First-principles data

r²SCAN ΔSCF on r²SCAN+rVV10 geometries gives an F atom (bonded to Hf of the surface; accepting an H bond from N; one of 2 alike) of reacted ClF3 (split into ClF (with no bond to the surface) and 2 × F (on Hf)) on aminated monoclinic HfO2(001), with 3.8 bridging NH2 and 3.8 bridging OH per nm² (coverage 0.95 per nm²) (remark: not checked against measurements; the surface is metastable, as it has a lower form; other products may be lower) a core-level F 1s binding-energy shift relative to F bonded to Cl in gaseous ClF3, a mean over 3 such atoms of -5.12 eV, a ΔBE_i(F 1s) vs. gas-phase ClF3 (F bonded to Cl), mean over 3 such atoms of -3.95 eV and a ΔEFS(F 1s) relative to the mean over 3 F atoms bonded to Cl in gaseous ClF3 of -1.17 eV.